Simulation summary

## Ga2AlBAs4 [I-42m]
r2SCAN meta-GGA results
average volume per atom: 20.2 Å3/atom